{"compound": "monoclinic HfO2", "space_group": "P21/c", "system": "Lu on Hf's site next to interstitial Li, charge +1, spin 1/2, about C1 symmetry, nucleus: O with 2 Hf at 2.14 to 2.16 Å and 1 Lu at 2.31 Å, with the most spin", "method": "DD-PBE0 on HSE06 geometries", "¹⁷O isotropic hyperfine coupling constant [MHz]": -41.3, "¹⁷O anisotropic HFCC A_aniso (A∥ = A_iso + 2A_aniso) [MHz]": -115, "quadrupolar coupling constant χ of oxygen-17 [MHz]": -13.7, "Voronoi atomic spin population ρ [electrons]": 0.762}
{"compound": "α-Al2O3", "system": "F–N complex (F_O–N_O), charge +1, spin 1/2, about C1 symmetry, nucleus: O with 4 Al at 1.85 to 2.03 Å, 2.72 Å from the atom with the most spin", "method": "PBEsol on HSE06 geometries", "¹⁷O isotropic hyperfine coupling constant [MHz]": -10.0, "¹⁷O anisotropic HFCC A_aniso (A∥ = A_iso + 2A_aniso) [MHz]": -8.44, "quadrupolar coupling constant χ of oxygen-17 [MHz]": 2.20, "Voronoi atomic spin population ρ [electrons]": 0.051}